Simulation summary

FrLuTe2 in P63/mmc was studied in HSE06, where its average volume per atom equals 39.3 Å³/atom.
Within HISS, FrRuF6 in R-3 is found to have a single-crystal elastic constant C44 of 3.00 GPa, a maximum local spin moment of 1.966 μB, a Poisson's ratio νH in the Hill approximation of 0.193, a speed of sound (longitudinal, polycrystalline) of 1.687 km/s, a polycrystalline transverse sound velocity of 1.041 km/s and an elastic Debye temperature θD of 125.8 K.
KZn4P2As in #123 was studied in DD-r2SCANH, where its computed VBM–CBM gap equals 1.17 eV.
Mg5CdO6 in #164 was studied in r2SCAN, where its density equals 4.605 g/cm^3, its nearest-neighbor distance averaged over all atoms equals 2.130 Å, its unit cell dimension a equals 3.024 Å, its cell length c equals 15.02 Å and its average of the 6 shortest interatomic distances from the Cd site equals 2.315 Å.
BaAuZn2Ga in #44 was studied in HSE06 (remark: doubtful: it includes the strain energy of another functional's geometry), where its enthalpy of formation equals -0.38 eV per atom.
Within LDA, Ag2PS4 in #121 is found to have an electronic density of states near the Fermi level (within about 0.2 eV) of 0.493 states/eV per atom.
FrNa2I2Br in Cm was studied in HSE06, where its computed VBM–CBM gap equals 4.12 eV.
Within PET-OMat-S (machine-learned potential), AuGaSe2 in #84 is found to have an average volume per atom of 34.7 Å³/atom.
Within PBEsol, CuIn3As2S2 in #115 (cell parameters taken from CuIn3P2S2) (remark: without LO-TO splitting) is found to have a top zone-centre optical mode of 314 cm-1.
Within HSE06, TaVMoRu in #99 (+1.5% biaxial strain parallel to (100)) is found to have an electronic density of states near the Fermi level (within about 0.2 eV) of 0.255 states/eV per atom, a Fermi-surface average of vF of 4.676 10⁵ m/s, an energy relative to the unstrained structure of 11.32 meV per atom and a ⟨σ∥⟩ (tension positive) of 7.981 GPa.
Fe3Sn2Pb in #187 was studied in PBEsol, where its magnetization M equals 0.95 Bohr magnetons per atom.
CdZn3S3Se in #156 was studied in PET-OMAD-S (machine-learned potential), where its lowest optical-branch frequency at the BZ center (negative for an imaginary mode) equals 39.60 cm-1, its average lattice thermal conductivity at 300 K equals 9.688 W/(m K), its lattice thermal conductivity perpendicular to the c axis at 300 K equals 10.68 W/(m K), its κph ∥ c at 300 K equals 7.699 W/(m K) and its average κL at 300 K (isotopically pure) equals 10.13 W/(m K).
Li2CrOBr5 in #8 was studied in TM, where its computed VBM–CBM gap equals 1.12 eV.
Sr3SiO5 in #215 was studied in HSE06, where its computed VBM–CBM gap equals 4.52 eV.
ScSeO3Cl in #11 was studied in DD-r2SCANH, where its computed VBM–CBM gap equals 6.98 eV.
YTeH in #187 (uniaxial [0001] strain of -3.6%, laterally clamped) was studied in DD-RSH-CAM, where its computed VBM–CBM gap equals 1.84 eV.
Within rVV10, Al3GaS4F4 in #156 is found to have an effective mass of electrons of 0.34 m0.
Ga2Se2Te in I41md was studied in PET-MAD-S 1.6 (machine-learned potential), where its lowest optical-branch frequency at the BZ center (negative for an imaginary mode) equals 49.55 cm-1.
Within MACE-MPA-0 (machine-learned potential), Pd2Cu3 in #12 is found to have a Hill-averaged shear modulus GH of 46.17 GPa, an aggregate Young's modulus Y (VRH) of 125.1 GPa, a Poisson's ratio νH in the Hill approximation of 0.354, a speed of sound (longitudinal, polycrystalline) of 4.539 km/s, a polycrystalline transverse sound velocity of 2.155 km/s and an elastic Debye temperature θD of 303.3 K.
Within vdW-DF-C09, Ba3AlO in Pm-3m (on the lattice of Ca3AlO) is found to have an electronic density of states near the Fermi level (within about 0.2 eV) of 0.734 states/eV per atom.
Within MACE-MPA-0 (machine-learned potential), HfSn3Zr4C2 in #69 is found to have a Hill-averaged shear modulus GH of 36.12 GPa, an aggregate Young's modulus Y (VRH) of 96.30 GPa, a Poisson's ratio νH in the Hill approximation of 0.333, a speed of sound (longitudinal, polycrystalline) of 4.319 km/s, a polycrystalline transverse sound velocity of 2.161 km/s and an elastic Debye temperature θD of 266.6 K.
Within r2SCAN, ordered In0.5Al0.5Bi in #160 is found to have a lowest optical-branch frequency at the BZ center (negative for an imaginary mode) of 22.29 cm-1.
Within rVV10, Li2ThBr6 in #162 (remark: doubtful) is found to have an effective mass of electrons of 6.29 m0.
Within PBEsol, Ga5P2As2Sb in I-4m2 is found to have an effective mass of electrons of 0.05 m0.